DFT results

* Li2AgAsO4 (I-42m): DFT (r2SCAN) mean Li Bader volume 3.1 Å3, mean Ag Bader volume 19.2 Å3, mean As Bader volume 7.7 Å3, mean O Bader volume 15.0 Å3
* Sc4Rh2PdIn (R-3m): DFT (r2SCAN) mean Sc Bader volume 11.0 Å3, mean Rh Bader volume 26.5 Å3, mean Pd Bader volume 24.0 Å3, mean In Bader volume 25.5 Å3
* Dy2Mo2O7 (I41/a): r2SCAN+U mean Dy Bader volume 13.2 Å3, mean Mo Bader volume 10.9 Å3, mean O Bader volume 12.5 Å3
* TiMnIrGa (I-4m2): DFT (r2SCAN) mean Ti Bader volume 9.6 Å3, mean Mn Bader volume 12.2 Å3, mean Ir Bader volume 22.6 Å3, mean Ga Bader volume 13.3 Å3
* Sr2SnSeS3 (Ama2): r2SCAN+rVV10 mean Sr Bader volume 19.7 Å3, mean Sn Bader volume 17.8 Å3, mean Se Bader volume 34.2 Å3, mean S Bader volume 33.8 Å3
* Rb2Li2SiO4 (P-1): DFT (r2SCAN) mean Rb Bader volume 24.1 Å3, mean Li Bader volume 3.0 Å3, mean Si Bader volume 2.9 Å3, mean O Bader volume 17.7 Å3
* La5In2Si2 (Cmce): DFT (r2SCAN) mean La Bader volume 26.3 Å3, mean In Bader volume 40.7 Å3, mean Si Bader volume 30.5 Å3
* LaNi3AuGa (P2/m): DFT (r2SCAN) mean La Bader volume 20.2 Å3, mean Ni Bader volume 13.3 Å3, mean Au Bader volume 22.0 Å3, mean Ga Bader volume 13.9 Å3
* Sc6O2N (R-3): DFT (r2SCAN) mean Sc Bader volume 16.8 Å3, mean O Bader volume 12.7 Å3, mean N Bader volume 14.8 Å3
* SrZnBe2F8 (C2/m): DFT (r2SCAN) mean Sr Bader volume 17.4 Å3, mean Zn Bader volume 8.5 Å3, mean Be Bader volume 1.3 Å3, mean F Bader volume 15.0 Å3
* CsRb2AgF6 (P21/c): DFT (r2SCAN) mean Cs Bader volume 35.3 Å3, mean Rb Bader volume 26.9 Å3, mean Ag Bader volume 12.7 Å3, mean F Bader volume 17.3 Å3
* hexagonal gallium telluride (P63/mmc): r2SCAN+rVV10 mean Ga Bader volume 20.0 Å3, mean Te Bader volume 40.9 Å3
* Sc2Pd4GaAl (P4/mmm): DFT (r2SCAN) mean Sc Bader volume 9.9 Å3, mean Pd Bader volume 20.8 Å3, mean Ga Bader volume 14.9 Å3, mean Al Bader volume 9.6 Å3
* NaCu2TaSe4 (P-42m): r2SCAN+rVV10 mean Na Bader volume 11.3 Å3, mean Cu Bader volume 14.9 Å3, mean Ta Bader volume 15.2 Å3, mean Se Bader volume 37.7 Å3
* SrRh2As2 (P4/nmm): DFT (r2SCAN) mean Sr Bader volume 17.3 Å3, mean Rh Bader volume 19.3 Å3, mean As Bader volume 19.0 Å3
* TbPd2Si (Pnma): DFT (r2SCAN) mean Tb Bader volume 16.2 Å3, mean Pd Bader volume 19.7 Å3, mean Si Bader volume 14.6 Å3